Simulation summary

| Formula | Space group | System | Functional | Remark | Result |
|---|---|---|---|---|---|
| monoclinic ZrO₂ | - | pair made of a calcium-for-zirconium substitution and a carbon-for-oxygen substitution, charge -1, spin 1/2, on the O site with 3 Zr at a mean 2.09 Å, about C1 symmetry, nucleus: C with 1 O at 1.44 Å and 2 Zr at 2.15 to 2.25 Å, part of the defect and with the most spin | r2SCAN on HSE06 geometries | in a test radical the isotropic part was over 25% off the all-electron value | A_iso(¹³C) 141 MHz; b(¹³C) (where A∥ = a + 2b) 63.1 MHz |
| HfSiO4 | I41/amd | La on Hf's site next to P on Si's site, charge -1, spin 1/2, about C1 symmetry, nucleus: O with 1 P at 1.68 Å and 2 Hf at 2.11 to 2.18 Å, 1.68 Å from the atom with the most spin | PBEsol on HSE06 geometries | this charge is never the stable one | isotropic hyperfine interaction with the oxygen-17 nucleus -118 MHz; ¹⁷O anisotropic HFCC A_aniso (A∥ = A_iso + 2A_aniso) -22.5 MHz; C_Q(¹⁷O) -4.09 MHz; atomic spin population (Voronoi partitioning) 0.150 electrons |
| cubic diamond (C) | - | substitutional beryllium dopant, charge -1, spin 1/2, about C3v symmetry, nucleus: C with 4 C at 1.53 to 1.55 Å, 2.41 Å from the atom with the most spin, mean of 3 alike | DFT-HSE06 | - | A_iso(¹³C) 24.2 MHz; b(¹³C) (where A∥ = a + 2b) 5.24 MHz; atomic spin population (Voronoi partitioning) 0.038 electrons; s contribution to the site's PAW-sphere spin magnetisation 0.004 electrons; PAW-sphere p spin population of the atom 0.026 electrons |
| monoclinic HfO2 | P21/c | Nb on Hf's site next to Zr on Hf's site, charge +1, atom: Nb with 7 O at 1.92 to 2.25 Å, part of the defect | HSE06 ΔSCF on r2SCAN geometries | such values missed their lab check, which had only other elements | Nb 3d core-level shift with respect to Nb_Hf in the +1 charge state -0.01 eV |
| amorphous In-Zn oxide (In:Zn = 2:1) | - | Zn atom (bonded to 5 O; 3.78 Å from the defect) at interstitial H (charge +1; as a hydroxyl; nearest metals Zn at 2.3 Å, Zn at 2.4 Å, In at 2.7 Å, Zn at 2.9 Å and In at 2.9 Å) | LAK on r2SCAN geometries | such values missed their lab check; a learned potential made the glass | C_Q (e²qQ/h) of ⁶⁷Zn -18.9 MHz |
| clean (110) surface of molybdenum | - | band of the C-H stretch of CH3 bonded to Ga and Mo (the lower in wavenumber of 2 such; one mode per cell) at the reacting site after the step GaMe3 → GaMe2* + Me*, 1.1 nm² cell | DFT-PBEsol | such values missed their lab check in r2SCAN+rVV10; the product may have lower forms | wave number (harmonic) 2576 cm^-1 |
| amorphous In-Ga-Zn oxide (In:Ga:Zn = 1:3:6) | - | Zn atom (bonded to 4 O; 2.84 Å from the defect) at interstitial H (charge +1; as a hydroxyl; nearest metals Zn at 2.3 Å, Zn at 2.4 Å, Zn at 2.5 Å, Ga at 2.8 Å and Zn at 2.8 Å) | DFT-r2SCAN | such values missed their lab check; a learned potential made the glass | C_Q (e²qQ/h) of ⁶⁷Zn -16.9 MHz; asymmetry η_Q of the quadrupole coupling tensor 0.12 |
| otherwise bare InN(112̄0) | - | reaction NH3(g) + C2H5* → NH2* + C2H6(g) (exchange with a surface group; the molecule's H atom bonds to the surface group's C atom, and the rest of the molecule stays on the surface) at a surface In atom, a neighbouring N bears H, 1.40 nm² cell | r2SCAN+rVV10 | not checked against measurements; the barrier may be largely the molecule's release from another site; the path ends above the lowest product, and the step's own rise may be far lower | overall kinetic barrier for reaction and desorption (largest cumulative climb between any state and a later one) 1.78 eV |
| gas-phase addition Mo((CH3)3CN)2Cl2 + SiH4 → MoH(SiH3NC(CH3)3)((CH3)3CN)Cl2 | - | - | PBE0-D3(BJ)//ωB97X-D3(BJ) | not checked against measurements | H(TS) − H(separated reactants) at 298 K on the singlet (S = 0) surface 64.7 kJ mol⁻¹ |
| amorphous indium-zinc oxide (1:1 In:Zn) | - | Zn atom (neighbours O at 1.95, 2.02 and 2.02 Å; H at 1.60 Å; nearest metal Zn at 2.77 Å; 1.6 Å from the defect) at an O vacancy holding one H (charge +1; as H on metal; the missing O was bonded to 1 In and 2 Zn; nearest metals Zn at 1.8 Å, Zn at 1.9 Å, In at 2.4 Å, In at 3.4 Å and Zn at 3.5 Å) | HSE06 ΔSCF on r2SCAN geometries | not checked against measurements; a learned potential made the glass; without the cell's charged background, about 0.2 eV higher per unit of positive charge | XPS chemical shift ΔE_b of the Zn 2p level relative to its mean in the defect-free film 0.44 eV |
| 3C-SiC(001)-2×1:H | - | reaction SiCl2(g) + H* → SiHCl2* (insertion in a surface bond) at a surface Si atom, 1.52 nm² cell | transition-state theory on r2SCAN+rVV10 | not checked against measurements | log10 of the gas-surface reaction rate in s⁻¹ per free site at a reactant gas pressure of 1 Torr and 1100 °C 1.0; log10 of the gas-surface reaction rate in s⁻¹ per free site at a reactant gas pressure of 1 Torr and 1350 °C 1.2; log10 of the gas-surface reaction rate in s⁻¹ per free site at a reactant gas pressure of 1 Torr and 1600 °C 1.4; lg(k/s⁻¹), adsorbed state → TS, at 1100 °C 10.1; lg(k/s⁻¹), adsorbed state → TS, at 1350 °C 10.4 |
| zinc-blende AlP | F-43m | La on Al's site, neutral | DFT-HSE06 | from a small supercell, whose images affect the defect strongly | isotropic on-site force constant of La 9.9 eV/Å² |
| sapphire (Al₂O₃) | - | platinum interstitial, net spin 1 μB at charge +1 and 0 μB at charge 0 | DFT-r2SCAN | such values missed their lab check | Franck–Condon shift d_FC in charge state +1, from the geometry of charge state 0 1.81 eV; Franck–Condon shift d_FC in charge state 0, from the geometry of charge state +1 1.98 eV |
| aqueous Si-Br bond breaking on post-halogen-etch Si (Si(SiH₃)₃-Br cluster) with HF as the attacking species | - | 4 further explicit waters, etchant at 1 mol/L, associative path | LC-ωPBE-D3(BJ)/SMD//B3LYP-D4 | this method missed its lab check; no saddle was found, so a constrained structure stands in for it | ΔG_TS2 relative to the free reactants (Si-Br breaking, T = 25 °C) 3.4 kJ mol⁻¹ |
| ceria (CeO₂) | - | ruthenium-for-cerium substitution | DFT-HSE06 | - | shortest Ru–O bond length, q = +1 1.91 Å; displacement of Ru from the lattice site in charge state +1 0.34 Å; shortest Ru–O bond length, q = -1 1.94 Å; displacement of Ru from the lattice site in charge state -1 1.00 Å; shortest Ru–O bond length, q = -2 1.93 Å; displacement of Ru from the lattice site in charge state -2 1.02 Å |
| bilayer of GaSe-type GaInSe2 (Se-In-Ga-Se from the bottom) on GaSe-type GaInSe2 (Se-Ga-In-Se from the bottom) midway between AbbA BccB and AbbA CaaC stacking | - | sites lettered from the bottom, anions in capitals | DFT (LDA) | not checked against measurements | relative energy with respect to AbbA BccB stacking 15.99 meV per unit cell; interlayer spacing d (between the facing atomic planes) 3.093 Å |
| (111) face of bare nickel | - | ordered monolayer of the thiol C6H6S (R-SH → RS* + ½ H2, R = phenyl), 4.81 molecules per nm², 2 per cell | r2SCAN+rVV10 on rev-vdW-DF2 geometries | not checked against measurements; uncertain by about 0.2 μB | ΔM_spin of the FM slab upon adsorption -0.6 μB per molecule |
| hydrolytic cleavage of the germanium–oxygen bond of the GeO model compound Ge(OH)-OGeOH by H2O in an aqueous medium | - | 3 further explicit waters, in pure water, associative path | r2SCAN-D4/SMD//B3LYP-D4 | this method missed its lab check; the change with temperature is unreliable | log10(k_Eyring/s⁻¹) per bond at 80 °C in pure water 9.0; log10(k_Eyring/s⁻¹) per bond at 160 °C in pure water 8.2 |
| gas-phase dissociation Ni(OH)(dmap)⁺ → Ni(OH) + dmap⁺ (rearranged) | - | dmap: 1-dimethylamino-2-propoxo | ωB97M-V//ωB97X-D3(BJ) | not checked against measurements | energy of dissociation at 0 K 0.62 eV |
| rutile SnO₂ | - | copper-for-tin substitution, net spin 3 μB at charge 0 and 2 μB at charge -1 | DFT-r2SCAN | the spin is unsure; from an extrapolated curve; such barriers missed their lab check, and real ones can be far lower | electron capture barrier from Marcus theory (initial charge state 0) 1.11 eV; classical barrier to hole trapping by the defect in charge state -1, from configuration-coordinate curves 0.01 eV; Marcus hole-capture barrier, q = -1 0.02 eV |
| NbSi₂ | P6₂22 | scandium diffusion via vacancies, on Nb's site, paired with a vacancy of Nb | DFT-r2SCAN | - | Bader charge on Sc at the saddle point 1.40 e; Sc magnetic moment at the saddle point 0 μB; saddle-point relaxation volume 9.0 Å3; nearest scandium-silicon distance at the transition state 2.62 Å; nearest scandium-niobium distance at the transition state 3.19 Å |
| the gas-phase silylation BBr3 + SiH2Cl2 → BBr2SiHCl2 + HBr | - | - | ωB97M-V//ωB97X-D3(BJ) | not checked against measurements | enthalpy change of the reaction at 298 K 76.2 kJ mol⁻¹; ΔG_rxn (100 °C, 1 bar) 75.4 kJ mol⁻¹; ΔG_rxn (200 °C, 1 bar) 76.0 kJ mol⁻¹; ΔG_rxn (300 °C, 1 bar) 76.6 kJ mol⁻¹; ΔG_rxn (400 °C, 1 bar) 77.3 kJ mol⁻¹ |
| amorphous SiO2 with 1.4 free OH per nm² | - | ligand transfer O* + PF5 → O-PF4* + F*, which hands F to a top Si atom (originally bonded to 4 O), 1.45 nm² cell | r2SCAN+rVV10 | not checked against measurements; one patch of a glass that a learned potential made; other bonds change too; the site is in a strained three-membered ring; the surface is metastable, as it has a lower form | backward reaction barrier 1.95 eV |
| Ta | Im3̄m | rhodium hopping between interstitial positions | optB86b-vdW on r2SCAN geometries | not checked against measurements | highest saddle-point energy along the Rh diffusion path relative to bulk Rh 3.03 eV |
| reaction CoCp(CO)2(g) + 2 Si2Cl6(g) + 5/2 H2(g) → CoSi(s) + 3 SiCl4(g) + CH3CH2CH3(g) + C2H2(g) + 2 CO(g) | - | - | ωB97M-V with measured sublimation enthalpies and rev-vdW-DF2's formation energy of the solid | this method missed its lab check | ΔH_rxn(298 K) -1.87 eV |
| amorphous solid Ni₇₂Al₁₈C₁₀ | - | melt-quenched, begun with parallel moments | LDA on PBEsol geometries | some light atoms bonded to each other; a learned potential made the glass | average atomic moment magnitude 0.00 μB; largest local magnetic moment magnitude 0.00 μB |
| gas-phase dissociative ionization e⁻ + Y(iPr-fmd)3 → Y(iPr-fmd)2 + iPr-fmd⁺ (rearranged) + 2 e⁻ | - | iPr-fmd: N,N'-diisopropylformamidinato | r2SCAN-D4//ωB97X-D3(BJ) | not checked against measurements | thermodynamic threshold (T = 0 K) 10.77 eV |
| W(110), with half a layer of O in threefold hollows (2×1) | - | reaction H2S → SH* + H* (dissociative adsorption), 1.13 nm² cell | r2SCAN+rVV10 | - | Bader charge of reacting S (TS) -0.11 e; Bader charge of reacting H (TS) 0.02 e |
| the gas-phase reaction MoCp2 + Si(OH)(CH3)(OSiH3)2 → MoH(OSi(CH3)(OSiH3)2)Cp2 | - | second reactant: a molecular model of a silanol beside a methyl; surface modeled: a low-k organosilicate | transition-state theory with Eckart tunneling on PBE0-D3(BJ)//ωB97X-D3(BJ) | not checked against measurements; needs a change of spin, so may be far slower; another path, which needs no crossing of spins, may set the rate | log10(k_∞/cm³ molecule⁻¹ s⁻¹) at 100 °C on the singlet surface -20.2; log10(k_∞/cm³ molecule⁻¹ s⁻¹) at 200 °C on the singlet surface -19.7; log10(k_∞/cm³ molecule⁻¹ s⁻¹) at 300 °C on the singlet surface -19.3; log10(k_∞/cm³ molecule⁻¹ s⁻¹) at 400 °C on the singlet surface -18.9 |
| Ge(SiH₃)(OH)F-SiH₃(aq) | - | before any attack on the bond shown by the dash | B3LYP-D4/C-PCM | - | Ge(central)–Si(leaving) bond length 2.404 Å |
| the transition state of the gas-phase protolysis Hf(N(CH3)2)3Cp + CH3OH → Hf(N(CH3)2)3(CH3O) + CpH | - | singlet path | ωB97X-D3(BJ) | - | bond-forming H···C distance 1.34 Å; MBO(H···C) for the bond being formed 0.54 |
| a-InGaZnO₄ with 6.9 surface OH sites per nm² | - | band of the Ga-O stretch of OH bonded to Ga (the lower in wavenumber of 2 such; one mode per cell) at the reacting site before the step O-H* + Si(OEt)4 → O-Si(OEt)3* + EtOH, 1.2 nm² cell | r2SCAN+rVV10 | such values missed their lab check in r2SCAN+rVV10; one small patch, and a learned potential made the glass | wave number (harmonic) 627 cm^-1 |